GGA-PBEsol gives In3Al2Sb3As2 (Cm) (-1% biaxial strain in the (001) plane) an energy relative to the unstrained cell of 1.633 meV/atom and a mean in-plane stress, positive in tension of -0.887 GPa.
r2SCAN+D3(BJ) gives rhombohedral AsP3 (R3m) (-2.25% biaxial strain in the (0001) plane, other dimensions held) (remark: doubtful) an energy relative to the unstrained cell of 13.23 meV/atom.
r2SCAN+rVV10 gives NaIn4I5 (R-3m) (+2.4% biaxial strain in the (0001) plane) an energy relative to the unstrained cell of 1.737 meV/atom and a mean in-plane stress, positive in tension of 0.289 GPa.
SevenNet-0 (machine-learned potential) predicts that Ti4NbCo5 (P4/mmm) (-0.8% biaxial strain in the (100) plane) has an energy relative to the unstrained cell of 0.229 meV/atom and a mean in-plane stress, positive in tension of -0.315 GPa.